Computed values

When Y2Sc2AlN5 in C2/m is calculated with r2SCAN, the crystal density is 4.945 g/cm3, the average nearest-neighbor distance is 2.183 Å, the lattice parameter along the a axis is 10.79 Å, the cell parameter along the b axis is 3.279 Å, the unit cell dimension c is 8.005 Å and the conventional-cell β is 120.1 °.